Calculated properties

tetragonal ordered Ba2.5Sr0.5LaCd4 (space group I4/mmm), in the unit cell of Ba5SrLa2In8
functional: r2SCAN meta-GGA
nearest-neighbor distance averaged over all atoms: 3.542 Å
average distance from the Cd site to its first coordination shell: 3.759 Å

RuNi2Si4 (space group R-3m)
functional: GFN1-xTB (tight binding)
volume: 15.3 Å3/atom

monoclinic TlAlPAs (space group Cm), in the unit cell of InAlPAs
functional: AM05
calculated minimum direct band gap: 0.356 eV

B1 zinc monoxide, uniaxial strain ε = -0.75% along [001]
functional: r2SCAN meta-GGA
calculated band gap: 1.54 eV
experiment: unstrained ZnO (phase not stated): band gap 3.37 eV (bulk literature value)

tetragonal Mg4CoCu3 (space group P4/mmm)
functional: HSE06 hybrid DFT
electronic density of states near the Fermi level (within about 0.2 eV): 0.277 states/eV per atom
spin polarization near EF: -15.82 %
highest spin magnetic moment among all atomic sites: 1.931 μ_B

orthorhombic NbMoWReSe8 (space group Pmm2)
functional: r²SCAN+D3(BJ)
volume: 20.5 Å3/atom

rhombohedral copper(II) cyanamide (space group R-3m)
functional: TM
electronic density of states near the Fermi level (within about 0.2 eV): 0.491 states/eV per atom
mean Fermi speed: 3.860 10⁵ m/s

Ge3Si8C (space group P3m1)
functional: r2SCAN meta-GGA
ΔEf: 0.21 eV atom⁻¹

cubic Ni2MnSb (space group Pm-3m), under biaxial strain of -3.6% in the (001) plane, other dimensions fixed
functional: DFT (PBEsol)
electronic density of states near the Fermi level (within about 0.4 eV): 0.571 states/eV per atom
spin polarization near EF: 0.62 %
highest spin magnetic moment among all atomic sites: 3.384 μ_B
strain-induced change in total energy: 38.21 meV/atom
mean in-plane stress σ∥ (positive = tensile): -13.39 GPa

TiSHI (space group R3m)
functional: TASK
calculated band gap: 1.22 eV

orthorhombic V2MoO8 (space group Cmm2), uniaxial strain ε = -1.5% along [100]
functional: r2SCAN meta-GGA
calculated band gap: 1.19 eV

orthorhombic ordered Mg0.4Hg0.6S0.8Se0.2 (space group Imm2)
functional: PBEsol+D3(BJ)
remark: doubtful: it includes the strain energy of another functional's geometry
ΔEf: -0.67 eV atom⁻¹

triclinic C3H7PO2 (space group P-1), at 4 GPa
functional: HSE06+D3
calculated minimum direct band gap: 5.247 eV
hole effective mass mh* harmonically averaged over directions: 1.704 m_e

monoclinic Cd4HfSiO8 (space group P2/m)
functional: SevenNet-l3i5+D3(BJ) (machine-learned potential)
shear modulus (VRH average): 49.31 GPa
modulus of elasticity (Hill average): 133.8 GPa
Poisson's ratio (Voigt–Reuss–Hill average): 0.356
polycrystalline P-wave velocity: 5.362 km s⁻¹
S-wave velocity of the polycrystalline material: 2.534 km s⁻¹
ΘD (elastic): 369.6 K

orthorhombic Na2TlBr3 (space group Immm)
functional: DFT (PBEsol)
compression modulus: 21 GPa

tetragonal iron monoarsenide (space group I4_1md)
functional: MS1
power reflection coefficient at 589 nm: 48.42 %
optical constant n at 589 nm: 3.848
k (589 nm): 2.518
optical constant n at 193 nm: 1.400
k (193 nm): 2.878

Zn3CdPb4As6Sb2 (space group P1)
functional: r2SCAN meta-GGA
ρ_calc: 6.544 g cm⁻³
nearest-neighbor distance averaged over all atoms: 2.568 Å
unit cell dimension a: 7.547 Å
b: 7.557 Å
lattice constant c: 8.665 Å
average of the 4 shortest interatomic distances from the Pb site: 2.778 Å

Mg2CdSnSe4 (space group Pmm2)
functional: r2SCAN meta-GGA
electronic density of states near the Fermi level (within about 0.4 eV): 0.075 states/eV per atom

AuAgS4 (space group P2/c), +1% biaxial strain in the (001) plane
functional: HSE06 hybrid DFT
volume: 21.7 Å3/atom

tetragonal Cs2MgPbP2 (space group P-4m2), in the unit cell of Cs2MgCdP2
functional: DFT (PBEsol)
electronic density of states near the Fermi level (within about 0.2 eV): 0.227 states/eV per atom

trigonal TiCo2Si6 (space group P-3m1)
functional: OFR2
volume: 13.8 Å3/atom

Ti2S3Te (space group P3m1)
functional: vdW-DF3-opt2
volume: 20.6 Å3/atom

hexagonal Au9InSn2 (space group P-6m2)
functional: DFT (PBEsol)
ΔEf: 0.05 eV atom⁻¹

hexagonal LaCuSb (space group P6_3/mmc)
functional: HSE06 hybrid DFT
ΔEf: -0.99 eV atom⁻¹